HSE06+D3 predicts that Cu2GaAlS4 (I-4) has a net magnetization of 0.0 μ_B/atom.

r2SCAN+U predicts that VNb<sub>3</sub>O<sub>8</sub> (Cm, #8) has a net magnetization of 0.3 μ_B/atom.